Simulation summary

CsCd₄As₃ in P4/mmm was studied in r2SCAN+rVV10, where its density equals 6.14 g cm⁻³, its formation energy ΔE_cp relative to the most competing phases equals -12 meV atom⁻¹ and its E_coh equals 2.27 eV/atom. Within r2SCAN, Tb2Si2O7 in Pnma is found to have a density of 5.70 g cm⁻³ and a formation energy ΔE_cp relative to the most competing phases of -20 meV atom⁻¹. Experiment gives Tb2Si2O7 (type E (orthorhombic)) a density of 5.56 g/cm³ (powder, 293 K, pycnometer). Within r2SCAN, Mn₃As₂ in Pn3̄m is found to have a density of 5.14 g cm⁻³ and an E_coh of 3.41 eV/atom. Th₂GeN₂Te₂ in R3̄m was studied in r2SCAN+rVV10, where its density equals 8.43 g cm⁻³, its formation energy ΔE_cp relative to the most competing phases equals 98 meV atom⁻¹ and its E_coh equals 5.91 eV/atom. BaPd₃HgS₂ in R3̄m was studied in PBE, where its density equals 7.18 g cm⁻³, its formation energy ΔE_cp relative to the most competing phases equals 19 meV atom⁻¹, its E_coh equals 3.52 eV/atom and its electronic DOS g(E_F) equals 0.31 per eV per atom. Th₂SiP in R3̄m was studied in PBEsol, where its density equals 8.48 g cm⁻³ and its electronic DOS g(E_F) equals 0.49 per eV per atom. Within r2SCAN+D3, Ba2PtCl2 in P-3m1 is found to have a density of 5.54 g cm⁻³ and a formation energy ΔE_cp relative to the most competing phases of 145 meV atom⁻¹. Within r2SCAN, TiTc₃ in P4/mmm is found to have a density of 9.78 g cm⁻³, an E_coh of 6.14 eV/atom and an electronic DOS g(E_F) of 0.677 per eV per atom. Within r2SCAN+rVV10, Sn(NH₃)₂Br₂ in C2/m is found to have a density of 3.18 g cm⁻³ and an E_coh of 3.25 eV/atom. Within r2SCAN+rVV10, BaPt₂Al₂ in P4/nmm is found to have a density of 9.30 g cm⁻³, a formation energy ΔE_cp relative to the most competing phases of 48 meV atom⁻¹, an E_coh of 5.33 eV/atom and an electronic DOS g(E_F) of 0.52 per eV per atom. Within r2SCAN, Cd₂(HCO₂)₃(OH) in P1 is found to have a density of 3.35 g cm⁻³ and an E_coh of 4.44 eV/atom. CsBrF in I4/mmm was studied in r2SCAN, where its density equals 4.16 g cm⁻³, its formation energy ΔE_cp relative to the most competing phases equals -18 meV atom⁻¹ and its E_coh equals 2.93 eV/atom.